{"compound": "LiLa2CuO2Se2", "space_group": "P-4m2, No. 115", "method": "DFT-r2SCAN", "volume [Å³/atom]": 18.4}
{"compound": "Tl2Pb2S3", "space_group": "C2/m", "system": "-1% biaxial strain in the (001) plane", "method": "DFT-HSE06", "calculated band gap [eV]": 0.65}
{"compound": "GePb2Si2C4Sn", "space_group": "P1, No. 1", "system": "+0.5% uniaxial strain along [001]", "method": "DFT-HSE06", "calculated smallest direct gap [eV]": 1.271, "energy relative to the unstrained cell [meV/atom]": 0.289, "uniaxial stress, positive in tension [GPa]": 1.152}
{"compound": "CdZn3W4O16", "space_group": "P2, No. 3", "method": "DFT-r2SCAN", "lattice constant a [Å]": 6.816, "lattice constant b [Å]": 5.783, "lattice constant c [Å]": 6.925, "density [g/cm³]": 7.914, "mean distance to the nearest neighbour [Å]": 1.874, "β of the conventional cell [°]": 92.40}
{"compound": "NbNiCuAl", "space_group": "F-43m, No. 216", "method": "DFT (LDA)", "lowest optical phonon at the zone centre (negative if imaginary) [cm⁻¹]": 142.0}
{"compound": "Cs2Rb2OIBr", "space_group": "I4mm, No. 107", "method": "optB88-vdW", "volume [Å³/atom]": 38.8}
{"compound": "ZnGaAlSeTe3", "space_group": "P1, No. 1", "method": "DFT-PBEsol", "transverse speed of sound in a polycrystal [km/s]": 2.031, "elastic Debye temperature [K]": 220.4}
{"compound": "AgAlGeS4", "space_group": "I-4, No. 82", "method": "DFT-PBEsol", "lowest optical phonon at the zone centre (negative if imaginary) [cm⁻¹]": 60.90, "mean electronic relative permittivity": 6.231, "long-wavelength refractive index (mean over directions)": 2.496, "birefringence (extraordinary less ordinary index)": 0.032}